orthorhombic Zr₁₀Cu₄InGa (Cmmm) was studied in vdW-DF2 (remark: doubtful: it includes the strain energy of another functional's geometry), where its ΔE_mix vs. I4/mmm Zr₅Cu₂In and I4/mmm Zr₅Cu₂Ga equals 3.800 meV/atom.